{"compound": "orthorhombic NaLaC2O6", "space_group": "Pmc2_1", "system": "Ba_La, 1/4 substitution", "method": "r²SCAN", "total spin magnetic moment of the cell [μB]": 1, "highest spin moment of any atom [μB]": 0.111}
{"compound": "kyanite (Al2SiO5)", "space_group": "P-1", "system": "Mn_Al (site 4 of 4), 1/8 substitution", "method": "LDA+U", "total spin magnetic moment of the cell [μB]": 4, "highest spin moment of any atom [μB]": 3.764}
{"compound": "CaTiGe2O7", "space_group": "C2", "system": "F substituting for O (site 2 of 4), 1 in 21", "method": "r2SCAN+D3(BJ)-ATM", "total spin magnetic moment of the cell [μB]": 1, "highest spin moment of any atom [μB]": 0.443}
{"compound": "Ga3AlP3Sb", "space_group": "Amm2", "system": "Ti substituting for Al, 1 in 4", "method": "r2SCAN+rVV10", "total spin magnetic moment of the cell [μB]": 1, "highest spin moment of any atom [μB]": 0.745}
{"compound": "monoclinic H2VO3", "space_group": "C2/c", "system": "Ta_V, doped with 12.5% tantalum", "method": "GGA-PBEsol", "total spin magnetic moment of the cell [μB]": 8, "highest spin moment of any atom [μB]": 1.399}
{"compound": "cubic CrRh7", "space_group": "Fm-3m", "system": "Mn_Cr, 1/4 substitution", "method": "HSE", "remark": "doubtful", "total spin magnetic moment of the cell [μB]": 11.98}
{"compound": "monoclinic Si2SSe3", "space_group": "Cm", "system": "Sb_Se (site 3 of 3), 1/18 substitution", "method": "rVV10", "total spin magnetic moment of the cell [μB]": 1, "highest spin moment of any atom [μB]": 0.297}
{"compound": "orthorhombic ZnTa2O6", "space_group": "Imm2", "system": "N_O (site 2 of 3), 1/24 substitution", "method": "r2SCAN+D3(BJ)-ATM", "total spin magnetic moment of the cell [μB]": 1, "highest spin moment of any atom [μB]": 0.658}
{"compound": "monoclinic Sr2IrGaO6", "space_group": "C2/m", "system": "O_i (q = 0), 30-site supercell", "method": "HSE12", "total spin magnetic moment of the cell [μB]": 4, "highest spin moment of any atom [μB]": 1.038}
{"compound": "tetragonal SrCrF4", "space_group": "I4/mcm", "system": "Cl_F, 1/16 substitution", "method": "TASK", "total spin magnetic moment of the cell [μB]": 16, "highest spin moment of any atom [μB]": 3.863}
{"compound": "scheelite ZrGeO4", "system": "Cu_Ge, 1/4 substitution", "method": "optB88-vdW", "total spin magnetic moment of the cell [μB]": 1, "highest spin moment of any atom [μB]": 0.320}
{"compound": "rhombohedral NaBiHf2O6", "space_group": "R3", "system": "P_O (2-fold site), 1/18 substitution", "method": "HSE", "total spin magnetic moment of the cell [μB]": 1}
{"compound": "cubic HfVF6", "space_group": "Fm-3m", "system": "Cl_F, doped with 16.7% chlorine", "method": "r²SCAN", "total spin magnetic moment of the cell [μB]": 3, "highest spin moment of any atom [μB]": 2.413}
{"compound": "tetragonal VMoO5", "space_group": "P4/n", "system": "F_O (1-fold site), doped with 10% fluorine", "method": "r2SCAN+rVV10", "total spin magnetic moment of the cell [μB]": 3, "highest spin moment of any atom [μB]": 1.811}
{"compound": "KFeMo2O8", "space_group": "P-3m1", "system": "neutral K interstitial, 36-atom cell", "method": "r²SCAN", "total spin magnetic moment of the cell [μB]": 14, "highest spin moment of any atom [μB]": 3.919}
{"compound": "AlVO4", "space_group": "Pnc2", "system": "neutral V vacancy, 24-atom cell", "method": "r²SCAN", "total spin magnetic moment of the cell [μB]": 5, "highest spin moment of any atom [μB]": 0.821}
{"compound": "trigonal InAl2PAs2", "space_group": "P3m1", "system": "V_Al (q = 0) (site 3 of 4), 48-site supercell", "method": "TASK", "remark": "doubtful: the moment doesn't fit the electron count, so bands are partly filled on this k-mesh", "total spin magnetic moment of the cell [μB]": 2.111, "highest spin moment of any atom [μB]": 0.263}
{"compound": "rhombohedral Mn3WO6", "space_group": "R-3", "system": "V_Mn (q = 0), 40-site supercell", "method": "GGA-PBEsol", "remark": "not the ground state", "total spin magnetic moment of the cell [μB]": 53, "highest spin moment of any atom [μB]": 4.113}
{"compound": "hexagonal close-packed Ni", "system": "Zn_Ni, 1/36 substitution", "method": "r²SCAN", "remark": "doubtful", "total spin magnetic moment of the cell [μB]": 22.65}
{"compound": "K2SrZn2S4", "space_group": "C2/m", "system": "neutral K vacancy, 27-atom cell", "method": "r²SCAN", "remark": "doubtful", "total spin magnetic moment of the cell [μB]": 0.333, "highest spin moment of any atom [μB]": 0.039}
{"compound": "rhombohedral Mg2ScVO6", "space_group": "R3", "system": "v_Mg (q = 0) (site 1 of 2), 40-site supercell", "method": "GGA-PBEsol", "total spin magnetic moment of the cell [μB]": 2.001, "highest spin moment of any atom [μB]": 0.464}
{"compound": "monoclinic TiSnPt2S8", "space_group": "P2/m", "system": "Sn_S (q = 0) (site 4 of 4), 24-site supercell", "method": "rVV10", "remark": "doubtful", "total spin magnetic moment of the cell [μB]": 0.296, "highest spin moment of any atom [μB]": 0.116}
{"compound": "hexagonal Mo2SSe2Te", "space_group": "P-6m2", "system": "P_S, doped with 25% phosphorus", "method": "rVV10", "remark": "doubtful", "total spin magnetic moment of the cell [μB]": 0.141, "highest spin moment of any atom [μB]": 0.035}
{"compound": "tetragonal RbKCa2Sb2", "space_group": "P4mm", "system": "Ba_Rb, 1/4 substitution", "method": "r²SCAN", "remark": "doubtful: the moment doesn't fit the electron count, so bands are partly filled on this k-mesh", "total spin magnetic moment of the cell [μB]": 0.779, "highest spin moment of any atom [μB]": 0.020}